SnV<sub>6</sub>La<sub>12</sub> [R-3] by r²SCAN → ρ<sub>calc</sub> 6.03 g/cc, cohesive energy 4.01 eV atom⁻¹, density of states at the Fermi energy 0.58 per eV per atom
CdGdRbSe<sub>3</sub> [Cmcm] by r2SCAN+rVV10 → ρ<sub>calc</sub> 5.50 g/cc, energy relative to competing phases 17 meV atom⁻¹, cohesive energy 3.99 eV atom⁻¹
GaBi<sub>3</sub>Se<sub>6</sub> [P2<sub>1</sub>/m] by r2SCAN+rVV10 → ρ<sub>calc</sub> 6.87 g/cc
AgPd<sub>3</sub>Ge [I4/mmm] by r²SCAN → ρ<sub>calc</sub> 10.46 g/cc, energy relative to competing phases 204 meV atom⁻¹, cohesive energy 3.97 eV atom⁻¹, density of states at the Fermi energy 0.38 per eV per atom
Nb<sub>6</sub>Al<sub>6</sub>MgO<sub>18</sub> [R-3] by r²SCAN → ρ<sub>calc</sub> 4.92 g/cc, cohesive energy 6.57 eV atom⁻¹
Ga<sub>2</sub>PdTe<sub>4</sub> [I4/m], spin polarisation off by r2SCAN+rVV10 → ρ<sub>calc</sub> 6.16 g/cc, cohesive energy 3.29 eV atom⁻¹
VRhInO<sub>6</sub> [P-1] by r²SCAN → ρ<sub>calc</sub> 5.57 g/cc, energy relative to competing phases 49 meV atom⁻¹, cohesive energy 5.07 eV atom⁻¹, density of states at the Fermi energy 0.11 per eV per atom
CoCuBa<sub>2</sub>N<sub>2</sub> [P2/c] by r²SCAN → ρ<sub>calc</sub> 5.69 g/cc, energy relative to competing phases -8 meV atom⁻¹, cohesive energy 4.24 eV atom⁻¹